Computed values

At the DFT-PBE level, the (110) surface of ZnTe (zinc telluride) (4.4 Å film) shows a CBM depth below vacuum of 3.09 eV. Experiment gives ZnTe (F-43m) an electron affinity of 3.5 eV (approximate value).
According to DFT-PBEsol, a two-dimensional crystal of Ge2HSi2 (with F for the outermost H) has a CBM depth below vacuum of 6.42 eV.
According to HSE06@PBE, a two-dimensional crystal of rhombohedral AsGaP2Se6 (R3) (1 layer) has a CBM depth below vacuum of 3.99 eV.
At the PBE+D3 level, a two-dimensional crystal of monoclinic ordered Mg0.5Zn0.5Br2 (P2/m) (1 layer) shows a CBM depth below vacuum of 3.61 eV.
At the rev-vdW-DF2 level, a two-dimensional crystal of rhombohedral PbBr2 (plumbous bromide) (R-3m) (1 layer) shows a CBM depth below vacuum of 4.41 eV.
At the DFT-PBEsol level, a thin (100)-oriented layer of CsHF2 (cesium hydrogen fluoride) (about 9 Å thick (on the ordered crystal's own axes), with Cl for the outermost F) shows a CBM depth below vacuum of 2.03 eV.
At the HSE06@PBE level, a two-dimensional crystal of monoclinic ordered Hf0.5Zr0.5S2 (C2/m) (1 layer) shows a CBM depth below vacuum of 4.87 eV.
At the DFT (r2SCAN) level, the (11-20) surface of rhombohedral ordered MgS0.5Se0.5 (R3m) (6.2 Å film) shows a CBM depth below vacuum of 2.90 eV.
At the DFT-PBEsol level, a thin (0001)-oriented layer of Si3N4 (trisilicon tetranitride) (about 7 Å thick, with As for the outermost N) shows a CBM depth below vacuum of 4.19 eV.
According to DFT (LDA), the (100) surface of orthorhombic ordered In0.5Al0.5N (Pmn21) (9.9 Å film) has a CBM depth below vacuum of 4.52 eV.
According to PBE0@PBE, the (110) surface of tetragonal SnHfO4 (tin hafnium oxide) (I41md) (9.7 Å film) has a CBM depth below vacuum of 4.60 eV.
At the DFT (LDA) level, a two-dimensional crystal of ZrNBr (zirconium nitride bromide) shows a CBM depth below vacuum of 4.81 eV.